Computed values

MACE-MPA-0 (machine-learned potential) run on rhombohedral intermetallic Ba2PtPdGa6 (R-3m, no. 166), (11-20)-oriented surface, 9.8 Å thick (remark: doubtful: the cell's symmetry or starting geometry may have kept it from a lower structure) finished: surface energy = 0.62 J/m2
r2SCAN run on Rh2InP (Pmmn), (100) surface, 3.5 Å film finished: surface energy = 1.19 J/m2
PET-OMat-S (machine-learned potential) run on orthorhombic intermetallic Ta2W (Cmcm, no. 63), (001)-oriented surface, 9.2 Å thick finished: surface energy = 2.57 J/m2
r2SCAN run on tetragonal intermetallic ScHfCu (I4mm, no. 107), (110)-oriented surface, 4.4 Å thick finished: surface energy = 1.46 J/m2
vdW-DF-C09 run on monoclinic intermetallic Y4CoAg (C2/c, no. 15), (100)-oriented surface, 4.1 Å thick (remark: doubtful: it includes the strain energy of another functional's geometry) finished: surface energy = 1.68 J/m2
HSE06 run on trigonal vanadium palladium silver sulfide V2PdAgS4 (P-3m1, no. 164), (11-20)-oriented surface, 6.2 Å thick (remark: doubtful: it includes the strain energy of another functional's geometry) finished: surface energy = 1.01 J/m2
HSE06 run on Ag3Sn (I4/mmm), (100) surface, 6.3 Å film (remark: doubtful: it includes the strain energy of another functional's geometry) finished: surface energy = 0.76 J/m2
r2SCAN run on monoclinic intermetallic Ag5Al3 (C2/m, no. 12), (100)-oriented surface, 4.6 Å thick finished: surface energy = 0.96 J/m2
WC run on hexagonal YH3O3 (P63/m), (0001) surface, 8.7 Å film (remark: doubtful: it includes the strain energy of another functional's geometry) finished: surface energy = 0.70 J/m2
PBEsol run on trigonal europium aluminum germanide EuAl2Ge2 (P-3m1, no. 164), (11-20)-oriented surface, 6.3 Å thick finished: surface energy = 1.02 J/m2
AM05 run on monoclinic intermetallic ScNiAl4 (P2_1/m, no. 11), (110)-oriented surface, 7.6 Å thick (remark: doubtful: it includes the strain energy of another functional's geometry) finished: surface energy = 1.87 J/m2
MACE-MPA-0 (machine-learned potential) run on MoIr2 (Pnma), (100) surface, 4.8 Å film finished: surface energy = 2.70 J/m2
PBEsol+D3(BJ) run on hexagonal BiNSr3 (P6_3/mmc, no. 194), (11-20)-oriented surface, 14.5 Å thick (remark: doubtful: it includes the strain energy of another functional's geometry) finished: surface energy = 1.03 J/m2
LDA run on YTiIr2Al (I-4m2), (100) surface, 8.0 Å film (remark: doubtful: it includes the strain energy of another functional's geometry) finished: surface energy = 2.09 J/m2
LDA run on SrGe2 (R-3m), (11-20) surface, 8.2 Å film (remark: doubtful: it includes the strain energy of another functional's geometry) finished: surface energy = 0.83 J/m2
PBEsol run on Pd2AsTe (P21/c), (010) surface, 9.7 Å film finished: surface energy = 0.83 J/m2
HSE06 run on rhombohedral calcium sulfide Ca4S3 (R-3m, no. 166), (10-11)-oriented surface, 3.4 Å thick (remark: doubtful: it includes the strain energy of another functional's geometry) finished: surface energy = 0.74 J/m2
PET-MAD-S 1.6 (machine-learned potential) run on monoclinic lead tin selenide Pb3SnSe4 (C2/m, no. 12), (010)-oriented surface, 8.6 Å thick finished: surface energy = 0.25 J/m2
HISS run on tetragonal intermetallic NbRuCu (I4mm, no. 107), (110)-oriented surface, 11.4 Å thick (remark: doubtful: it includes the strain energy of another functional's geometry) finished: surface energy = 2.55 J/m2
PBEsol run on orthorhombic cesium mercury gallium selenide CsHg2GaSe4 (I222, no. 23), (001)-oriented surface, 9.1 Å thick finished: surface energy = 0.13 J/m2
PET-OMat-S (machine-learned potential) run on orthorhombic CCaPRu2 (Cmcm, no. 63), (100)-oriented surface, 3.8 Å thick finished: surface energy = 1.48 J/m2
r2SCAN run on orthorhombic intermetallic TaNbNi (Fddd, no. 70), (100)-oriented surface, 3.8 Å thick finished: surface energy = 2.74 J/m2
PBEsol run on tetragonal AsCd4ISe2 (I-42m, no. 121), (100)-oriented surface, 6.2 Å thick finished: surface energy = 0.36 J/m2
PBEsol run on monoclinic nickel germanide Ni3Ge4 (C2/m, no. 12), (001)-oriented surface, 4.7 Å thick finished: surface energy = 1.30 J/m2
PBEsol run on monoclinic CdHRb2Sb (P2_1/m, no. 11), (010)-oriented surface, 7.1 Å thick finished: surface energy = 0.29 J/m2
HSE06 run on ScAg8 (I4/mmm), (110) surface, 12.2 Å film (remark: doubtful: it includes the strain energy of another functional's geometry) finished: surface energy = 0.77 J/m2
LDA run on hexagonal intermetallic Y3Pt2AgIn3 (P-62m, no. 189), (10-10)-oriented surface, 6.7 Å thick (remark: doubtful: it includes the strain energy of another functional's geometry) finished: surface energy = 1.64 J/m2
PBEsol run on tetragonal scandium iridium oxide Sc2IrO6 (P4_2/mnm, no. 136), (001)-oriented surface, 9.3 Å thick finished: surface energy = 1.45 J/m2
PBEsol run on trigonal intermetallic NiCuSn2 (P-3m1, no. 164), (10-10)-oriented surface, 13.9 Å thick finished: surface energy = 1.17 J/m2
MACE-MPA-0 (machine-learned potential) run on orthorhombic intermetallic Nb8Fe (Fmmm, no. 69), (001)-oriented surface, 13.6 Å thick finished: surface energy = 2.18 J/m2
PET-MAD-S 1.6+D3(BJ) (machine-learned potential) run on Cs3ClBr2 (P-3m1), (10-10) surface, 17.4 Å film finished: surface energy = 0.31 J/m2
PBEsol run on rhombohedral tantalum nickel silicide TaNiSi (R-3m, no. 166), (10-11)-oriented surface, 13.2 Å thick finished: surface energy = 2.46 J/m2